First-principles data

| Crystal | Space group | System | Functional | Remark | Result |
|---|---|---|---|---|---|
| 2D ZrOF2 (monolayer, NbOI2 prototype) | - | in a form with no polar shift, on the polar form's lattice | DFT-PBEsol | not checked against measurements; it has no polar well | energy relative to the polar form 0.0 meV per 8-atom cell |
| GaP (F-43m) with Cd on 1.56% of the Ga sites (3.9×10²⁰ cm⁻³) | - | periodic array of neutral dopants, at the undoped r2SCAN lattice, no spin-orbit coupling | DFT-r2SCAN | not checked against measurements | shift on doping of the lowest level into which the valence band edge splits -0.374 eV; spectral weight of the lowest level into which the valence band edge splits 11 %; shift on doping of the second-lowest level into which the valence band edge splits 0.089 eV; spectral weight of the second-lowest level into which the valence band edge splits 88 % |
| wurtzite-type Al0.67Sc0.33N doped with titanium on 8.33% of the cation sites and carbon on 8.33% of the anion sites | - | stress-free, one quasi-random Al28Sc16Ti4C4N44 cell, lowest unconstrained path found for polarization reversal in 48 formula units | r2SCAN+rVV10 | - | volume per cation site (at the transition state) 22.35 Å³; c/a ratio (at the transition state) 1.266; theoretical band gap (at the transition state) 1.1 eV |
| the reaction CH3CH2OH* → CH3CH2O* + H* on Ir(111) precovered with 3.1 acac per nm² | - | 1.61 nm² cell, acac: acetylacetonate | harmonic transition-state theory on rev-vdW-DF2 | this method missed its lab check on clean surfaces' barriers; the layer has a lower arrangement that the search missed; the layer rearranges into a lower form than its reference; the search may have missed a lower arrangement of the layer; any barrier to entering the layer is left out | log10 of the reaction probability per collision from the gas (300 °C, if the layer doesn't block it) -5.7 |
| elementary step Al(CH3)F* → Al(CH3)* + F* on D0₂₃-type ZrAl3(110) with Al termination | - | - | optB88-vdW//rev-vdW-DF2 | this method puts whole depositions too far uphill | reaction energy (each species adsorbed separately) 0.22 eV |
| diamond cubic Si | Fd-3m | In on Si's site next to interstitial Ni, charge 0, spin 1/2, about Cs symmetry, nucleus: Si with 4 Si at 2.33 to 2.45 Å and 1 Ni at 2.37 Å, 2.37 Å from the atom with the most spin, mean of 2 alike | r2SCAN on HSE06 geometries | - | net spin on the atom (in its Voronoi cell) 0.003 electrons |
| an O vacancy near the interface of orthorhombic Hf0.5Zr0.5O2(100) on amorphous Al2O3 | - | 0.7 Å into the amorphous Al2O3 from interface 1, at a site bonded to 2 Al + 1 Hf, Fermi level at the VBM of orthorhombic Hf0.5Zr0.5O2, against O2 molecules | DFT-HSE06 | one site in one model; not checked against measurements | formation energy (charge +1) 1.71 eV; formation energy (charge 0) 6.47 eV |
| bilayer CaCl2 with CdI2-type layers in parallel AbC AbC registry | - | sites lettered from the bottom, anions in capitals | rev-vdW-DF2 | not checked against measurements | valence band maximum relative to the vacuum above -8.169 eV; conduction band minimum relative to the vacuum above -2.730 eV |